## amorphous phase of In-Ga-Zn-O with 2:1:1 cation stoichiometry, O atom (bonded to 3 In and 1 Zn; 3.35 Å from the defect) at an O vacancy holding one H (charge +1; as H on metal; the missing O was bonded to 2 In and 1 Ga; nearest metals In at 2.1 Å, In at 2.1 Å, Ga at 2.8 Å, Zn at 3.7 Å and Ga at 3.9 Å)
LAK on r2SCAN geometries results
remark: such values missed their lab check; a learned potential made the glass; includes a lasting rearrangement of the glass; the sign means little, as η is near 1
¹⁷O NMR quadrupolar coupling parameter C_Q: -1.39 MHz

## Al at the coincidence interface of Ru(0001) with N-terminated TiN(111), one solute atom per 1.01 nm², matched at 16:13 surface cells, rotated by 13.9°, TiN strained by 0.3% and 0.3%
PBEsol results
remark: not checked against measurements; an idealized interface, with no sites tried inside the TiN
minimum segregation energy over all sites, relative to a substitutional site in bulk Ru (negative if bound): -0.98 eV

## isolated neutral As–Y diatomic system, lowest electronic state found, head-on collision, by centre-of-mass energy
scalar-relativistic PBE0 results
remark: not checked against measurements
r_min(E = 1000 eV): 0.618 Å
r_min(E = 3000 eV): 0.4365 Å

## isolated neutral Cl–Fe diatomic system, lowest electronic state found, classical scattering by the repulsive part of the potential, Fe striking Cl at rest, by laboratory energy
scalar-relativistic r2SCAN results
remark: not checked against measurements
Sn at 258 eV: 364 eV Å²
Sn at 773 eV: 656 eV Å²
Sn at 2575 eV: 1130 eV Å²
Sn at 7726 eV: 1590 eV Å²